Hg4Te3S (space group P-4m2)
functional: r2SCAN+rVV10
energy width of the hyperbolic regime: 0.00 eV
CIE 1976 a,b chroma: 4
CIELAB L*: 66
a* (+ red, − green): 2
b* color value (+ yellow, − blue): 3
solar absorptance αs (flat surface): 66 %

BaB6 (barium hexaboride) (space group Pm-3m)
functional: DFT-r2SCAN
energy width of the hyperbolic regime: 0.00 eV
CIE 1976 a,b chroma: 1
CIELAB L*: 63
a* (+ red, − green): 0.00
b* color value (+ yellow, − blue): 1
solar absorptance αs (flat surface): 71 %

PrSi (praseodymium monosilicide) (space group Pnma)
functional: DFT-r2SCAN
energy width of the hyperbolic regime: 0.00 eV
CIE 1976 a,b chroma: 1
CIELAB L*: 73
a* (+ red, − green): -1
b* color value (+ yellow, − blue): 0.0
minimum principal-axis plasma energy ħω_p,min: 2.47 eV

Ti3Al (space group P63/mmc)
functional: DFT-r2SCAN
energy width of the hyperbolic regime: 0.00 eV
CIE 1976 a,b chroma: 2
CIELAB L*: 79.4
a* (+ red, − green): 1
b* color value (+ yellow, − blue): -1
minimum principal-axis plasma energy ħω_p,min: 1.65 eV

Ag2HgGeO4 (space group Fmm2)
functional: DFT-r2SCAN
energy width of the hyperbolic regime: 0.00 eV
CIE 1976 a,b chroma: 1
CIELAB L*: 45
a* (+ red, − green): 1
b* color value (+ yellow, − blue): -1
solar absorptance αs (flat surface): 84 %

RuCu2Al7 (space group P4/mnc)
functional: DFT-r2SCAN
energy width of the hyperbolic regime: 0.00 eV
CIE 1976 a,b chroma: 1
CIELAB L*: 80
a* (+ red, − green): -1
b* color value (+ yellow, − blue): 0.0
minimum principal-axis plasma energy ħω_p,min: 2.99 eV

BaIn2Al2 (space group I4/mmm)
functional: DFT-r2SCAN
energy width of the hyperbolic regime: 0.04 eV
CIE 1976 a,b chroma: 2
CIELAB L*: 82.9
a* (+ red, − green): -1
b* color value (+ yellow, − blue): -2
minimum principal-axis plasma energy ħω_p,min: 2.13 eV

Ti2Cr3Si (space group P63/mmc)
functional: DFT-r2SCAN
energy width of the hyperbolic regime: 0.00 eV
CIE 1976 a,b chroma: 5
CIELAB L*: 82.8
a* (+ red, − green): -2
b* color value (+ yellow, − blue): 4
minimum principal-axis plasma energy ħω_p,min: 3.64 eV

Sr4NiZn3 (space group Pmm2)
functional: DFT-r2SCAN
energy width of the hyperbolic regime: 0.00 eV
CIE 1976 a,b chroma: 4
CIELAB L*: 82.6
a* (+ red, − green): 1
b* color value (+ yellow, − blue): 4
minimum principal-axis plasma energy ħω_p,min: 2.30 eV

TaZn2Ga (space group P4/mmm)
functional: DFT-r2SCAN
energy width of the hyperbolic regime: 0.00 eV
CIE 1976 a,b chroma: 5
CIELAB L*: 74
a* (+ red, − green): -3
b* color value (+ yellow, − blue): -4
minimum principal-axis plasma energy ħω_p,min: 5.17 eV

ZrV2Te4 (space group C2/m)
functional: r2SCAN+rVV10
energy width of the hyperbolic regime: 0.00 eV
CIE 1976 a,b chroma: 5
CIELAB L*: 66
a* (+ red, − green): 0.00
b* color value (+ yellow, − blue): -5
solar absorptance αs (flat surface): 61 %

HgBiAs (space group R3m)
functional: DFT-r2SCAN
energy width of the hyperbolic regime: 0.00 eV
CIE 1976 a,b chroma: 6
CIELAB L*: 78
a* (+ red, − green): -3
b* color value (+ yellow, − blue): -5
minimum principal-axis plasma energy ħω_p,min: 2.25 eV

FeNi8 (space group I4/mmm)
functional: DFT-r2SCAN
energy width of the hyperbolic regime: 0.00 eV
CIE 1976 a,b chroma: 1
CIELAB L*: 86.2
a* (+ red, − green): -1
b* color value (+ yellow, − blue): 0.0
minimum principal-axis plasma energy ħω_p,min: 6.49 eV

Ta2Cu (space group I4/mmm)
functional: DFT-r2SCAN
energy width of the hyperbolic regime: 0.00 eV
CIE 1976 a,b chroma: 3
CIELAB L*: 78.3
a* (+ red, − green): -1
b* color value (+ yellow, − blue): 3
minimum principal-axis plasma energy ħω_p,min: 5.11 eV

ZrW2 (space group Fd-3m)
functional: DFT-r2SCAN
energy width of the hyperbolic regime: 0.00 eV
CIE 1976 a,b chroma: 1
CIELAB L*: 81.6
a* (+ red, − green): -1
b* color value (+ yellow, − blue): 0.0
minimum principal-axis plasma energy ħω_p,min: 4.57 eV

La7Pb3O2 (space group Cmmm)
functional: DFT-r2SCAN
energy width of the hyperbolic regime: 0.00 eV
CIE 1976 a,b chroma: 2
CIELAB L*: 75.5
a* (+ red, − green): 0.00
b* color value (+ yellow, − blue): 2
minimum principal-axis plasma energy ħω_p,min: 2.33 eV

Sc4CP2 (space group Pbam)
functional: DFT-r2SCAN
energy width of the hyperbolic regime: 0.00 eV
CIE 1976 a,b chroma: 4
CIELAB L*: 66
a* (+ red, − green): -4
b* color value (+ yellow, − blue): 0.0
minimum principal-axis plasma energy ħω_p,min: 1.80 eV

CsAu3Ga2 (space group Pnma)
functional: DFT-r2SCAN
energy width of the hyperbolic regime: 0.00 eV
CIE 1976 a,b chroma: 2.9
CIELAB L*: 79
a* (+ red, − green): -1
b* color value (+ yellow, − blue): 3
minimum principal-axis plasma energy ħω_p,min: 1.94 eV

Mg9Ag11In4 (space group Cmmm)
functional: DFT-r2SCAN
energy width of the hyperbolic regime: 0.00 eV
CIE 1976 a,b chroma: 0.0
CIELAB L*: 90
a* (+ red, − green): 0.00
b* color value (+ yellow, − blue): 0.0
minimum principal-axis plasma energy ħω_p,min: 4.63 eV

ScRuSn (space group I4/mmm)
functional: DFT-r2SCAN
energy width of the hyperbolic regime: 0.01 eV
CIE 1976 a,b chroma: 6
CIELAB L*: 78
a* (+ red, − green): -6
b* color value (+ yellow, − blue): 2
minimum principal-axis plasma energy ħω_p,min: 1.60 eV

Ta2Se (space group P4/nmm)
functional: DFT-r2SCAN
energy width of the hyperbolic regime: 0.00 eV
CIE 1976 a,b chroma: 6
CIELAB L*: 73
a* (+ red, − green): 4
b* color value (+ yellow, − blue): 4
minimum principal-axis plasma energy ħω_p,min: 2.20 eV

HfTaB2 (space group Amm2)
functional: DFT-r2SCAN
energy width of the hyperbolic regime: 0.19 eV
CIE 1976 a,b chroma: 7
CIELAB L*: 74.9
a* (+ red, − green): 0.00
b* color value (+ yellow, − blue): 7
minimum principal-axis plasma energy ħω_p,min: 3.65 eV

BaMg6Zn2 (space group P2/m)
functional: DFT-r2SCAN
energy width of the hyperbolic regime: 0.00 eV
CIE 1976 a,b chroma: 1
CIELAB L*: 89
a* (+ red, − green): 0.00
b* color value (+ yellow, − blue): -1
minimum principal-axis plasma energy ħω_p,min: 4.31 eV

BaGaBi2 (space group C2/c)
functional: DFT-r2SCAN
energy width of the hyperbolic regime: 0.00 eV
CIE 1976 a,b chroma: 3
CIELAB L*: 78
a* (+ red, − green): -2
b* color value (+ yellow, − blue): -1
minimum principal-axis plasma energy ħω_p,min: 2.06 eV